DFT results

| formula | case | theory | remark | result |
|---|---|---|---|---|
| HfO₂/SiO₂ gate stack on Si₀.₇₅Ge₀.₂₅(001) biaxially strained to Si | model's 6 Ge atoms bonded to four Si in the Si0.75Ge0.25 in a stack | PBEsol on HSE06 geometries | atoms' shifts narrowly missed their lab check; one small model of the interface; the alloy is an ordered stand-in | mean initial-state Ge 2p BE shift vs. the mean line inside the Si₀.₇₅Ge₀.₂₅ -0.06 eV; lowest initial-state contribution to the germanium 2p chemical shift from the mean peak position inside the Si₀.₇₅Ge₀.₂₅ -0.20 eV; highest initial-state Ge 2p core-level shift with respect to the mean in the Si₀.₇₅Ge₀.₂₅ interior 0.03 eV |
| (001)Ge/Al₂O₃ structure | model's 80 Ge atoms bonded to four Ge in the Ge in a stack | PBEsol on HSE06 geometries | atoms' shifts narrowly missed their lab check; one small model of the interface | average Ge 2p binding-energy shift in the initial-state approximation, referenced to the mean of the interior Ge atoms -0.02 eV; minimum initial-state Ge 2p core-level shift relative to the mean line inside the Ge -0.33 eV; maximum initial-state contribution to the Ge 2p binding-energy shift relative to the average line in the Ge interior 0.15 eV |